First-principles data

- dissociation of adsorbed CNH2 into adsorbed CNH and H on the Al/Co-terminated CoAl(110) surface: harmonic transition-state theory on rev-vdW-DF2 (remark: this method missed its lab check on barriers) log10 of the forward rate constant in s⁻¹ (200 °C) -0.2, log10 of the forward rate constant in s⁻¹ (300 °C) 2.1, log10 of the forward rate constant in s⁻¹ (400 °C) 3.7, log10 of the backward rate constant in s⁻¹ (300 °C, per site at unit coverages) 0.4
- interstitial H in amorphous InGaZnO4 (cooled at 3 K/ps): DD-PBE0 + transition-state theory with r2SCAN prefactors (remark: a learned potential made the glass; the activation energy is too high, to judge by measurements) standard deviation over samples of the activation energy of the defect's diffusivity (charge +1, 100 to 400 °C) 0.20 eV